DFT results

When the band of the bend of OH bonded to two Hf (the 2nd highest in wavenumber of 3 such; 4 modes per cell) at the reacting site before the step O-H* + HfCl4 → O-HfCl3* + HCl on hydroxylated monoclinic HfO2(001), with 7.6 bridging OH per nm² (1.1 nm² cell) is calculated with rev-vdW-DF2 (remark: such values missed their lab check in r2SCAN+rVV10), the mean harmonic wavenumber weighted by IR intensity is 692 cm^-1.
We ran rev-vdW-DF2 with HSE06 band edges on an iron-on-cadmium substitution in hawleyite (CdS) (chemical potentials referenced to the elemental phases) (remark: not checked against measurements) and found that its formation energy (E_F = E_g/2) is 0.93 eV and its preferred defect charge q with the electron chemical potential at mid-gap is 1 e.